Formula & Space group & Theory & Result & measured \\
\hline
ScCr$_{3}$O$_{9}$ & Cc, no. 9 & r2SCAN+U & energy above the hull (EAH) 129 meV per atom; calculated density 2.75 g/cm^3 & - \\
CaCo$_{5}$Zn$_{7}$ & Imm2, no. 44 & DFT (r2SCAN) & stiffness matrix element C$_{44}$ 18.3 GPa; stiffness matrix element C$_{55}$ 31.5 GPa; stiffness matrix element C$_{66}$ 37.9 GPa & - \\
tetragonal WO$_{3}$ & P4/nmm, no. 129 & r2SCAN shifted to the HSE06 gap & refractive index extrapolated to infinite wavelength 2.33; electronic dielectric constant 5.45; index of refraction n for 589 nm light 2.52; long-wavelength birefringence 0.221; birefringence Δn at 589 nm 0.364; optical absorption edge at 1 μm⁻¹ (direct transitions only) 2.85 eV & WO3 (P21/c): refractive index 2.5 (single crystal, 298 K, mean of principal indices, modified Chaulnes method), electronic permittivity 5 (300 K), size of the birefringence 0.42 (single crystal, 298 K, maximum birefringence, modified Chaulnes method) \\
Zr$_{3}$Cu$_{2}$In$_{3}$ & P-62m, no. 189 & DFT (r2SCAN) & shear modulus G 49.6 GPa; tensile modulus 129 GPa; Poisson's ratio 0.30; calculated density 7.90 g/cm^3; bulk modulus 109 GPa; elastic anisotropy index Aᵁ 1.5 & - \\
NaC$_{2}$O$_{3}$N$_{2}$H$_{3}$ & P2$_{1}$/m, no. 11 & GW (G0W0 from r2SCAN) & theoretical band gap 4.7 eV & - \\
C$_{20}$H$_{16}$Cl$_{2}$N$_{2}$O$_{4}$Zn$_{2}$ & P-1, no. 2 & r2SCAN+rVV10 & K/μ 2.91; P-wave velocity V$_{P}$ 4.02 km s⁻¹; transverse wave speed c$_{T}$ 1.95 km s⁻¹; Debye-averaged speed of sound 2.20 km s⁻¹; T$_{D}$ 299 K; amorphous limit of the lattice thermal conductivity 0.92 W/(m K) & - \\
LaTiB$_{4}$ & P6/mmm, no. 191 & DFT (r2SCAN) & reflectance dip wavelength 610 nm; R$_{min}$ at the reflectivity dip 51 % & - \\
La2Co2SnSi & P4mm & DFT (r2SCAN) & L* value 72; CIE 1976 a* coordinate -1; CIELAB b* 0.00; C*$_{ab}$ 1 & - \\
ZrSeS & P2$_{1}$/m, no. 11 & r2SCAN+rVV10 & K/μ 1.45; P-wave velocity V$_{P}$ 3.80 km s⁻¹; transverse wave speed c$_{T}$ 2.28 km s⁻¹; Debye-averaged speed of sound 2.52 km s⁻¹; T$_{D}$ 259 K; amorphous limit of the lattice thermal conductivity 0.55 W/(m K) & - \\
Co$_{4}$Al$_{13}$ & C2/m, no. 12 & DFT (r2SCAN) & interband ε$_{2}$ at 3 eV 21; interband ε$_{2}$ at 5 eV 13 & - \\
Zr2CuZn6 & P-3m1 & DFT (r2SCAN) & average Bader volume per Zr atom 16.0 Å³; average Bader volume per Cu atom 14.5 Å³; average Bader volume per Zn atom 15.7 Å³ & - \\
Y$_{2}$HfO$_{5}$ & Pnma, no. 62 & DFT (r2SCAN) & average Bader volume per Y atom 12.8 Å³; average Bader volume per Hf atom 10.2 Å³; average Bader volume per O atom 14.8 Å³ & - \\
Li$_{4}$PmHo$_{3}$Se$_{8}$ & R-3m, no. 166 & DFT (r2SCAN) & volume per atom 23 Å^3/atom & - \\
Rb5O2I & Cmcm & r2SCAN+rVV10 & average Bader volume per Rb atom 30.2 Å³; average Bader volume per O atom 23.1 Å³; average Bader volume per I atom 58.1 Å³ & - \\
BiScTeO6 & P-31c & DFT (r2SCAN) & stiffness matrix element C$_{11}$ 260 GPa; stiffness matrix element C$_{12}$ 121 GPa; stiffness matrix element C$_{13}$ 95.2 GPa; stiffness matrix element C$_{33}$ 158 GPa; stiffness matrix element C$_{44}$ 73.0 GPa; stiffness matrix element C$_{15}$ 19.3 GPa & - \\
Bi$_{2}$Te$_{2}$BrCl & P3m1, no. 156 & r2SCAN+rVV10 & electron eff. mass (ab plane) 0.17 m_e; electron mass parallel to the c-axis 0.96 m_e & - \\